DFT results

At the PBE0-D3(BJ)//ωB97X-D3(BJ) level, the gas-phase ion-pair formation e⁻ + TeMe(vinyl) → Te(vinyl)⁻ + CH3⁺ + e⁻ (remark: not checked against measurements) shows a reaction threshold energy from thermochemistry at 0 K of 10.31 eV.
According to r2SCAN-D4//ωB97X-D3(BJ), the gas-phase dissociative ionization e⁻ + Nb(NEt2)2 → Nb(NEt2)⁺ (rearranged) + NEt2 + 2 e⁻ (remark: not checked against measurements) has a reaction threshold energy from thermochemistry at 0 K of 9.21 eV.